Formula & Symmetry & Case & Theory & Result & measured \\
\hline
RbO₃ & P2₁/c, #14 & - & r2SCAN+U & density 3.13 g/cm³; energy above competing phases 0 meV/atom & - \\
zircon (ZrSiO₄) & - & gap: HSE06, wavelength: 589, thickness: 500 & r2SCAN with independent particles and HSE06's gap, at long wavelengths & long-wave refractive index by independent particles 1.89; long-wave birefringence by independent particles 0.057 & refractive index 1.94 (zircon, single crystal, at 589 nm), size of the birefringence 0.062 (zircon, at 589 nm, hyacinth variety) \\
pyrite-type PdSb₂ & - & - & anisotropic Eliashberg theory in PBEsol & superconducting temperature by anisotropic Eliashberg theory 0.0 K & superconducting temperature 1.25 K \\
GdTaSi & P4/nmm & - & phonons alone in PBEsol, with the spins held in order, at 300 K & phonon-limited mean free path of electrons at 300 K 12.0 nm; phonon-limited resistivity at 300 K 19.32 μΩ cm & - \\
Ca₈MnFe₂N₈ & C2/m, #12 & - & r²SCAN & mean ε2 of the transitions between bands from 800 to 2500 nm 5.7; mean absorption of a small sphere in water from 700 to 1350 nm 6.7 μm² per μm³; mean absorption of a small sphere in water from 400 to 700 nm 8.4 μm² per μm³ & - \\
IrP2 & P21/c & - & r2SCAN+U+rVV10 & energy of formation -0.83 eV per atom & - \\
Ba2Ni2I & R-3m & - & Meep, on r2SCAN & wire-grid extinction ratio at 248 nm 13.9 dB; wire-grid transmittance at 248 nm 51 % & - \\
MgIn₂SnAs₄ & I4̄2m, #121 & - & HSE06 & calculated least direct gap 0.92 eV & - \\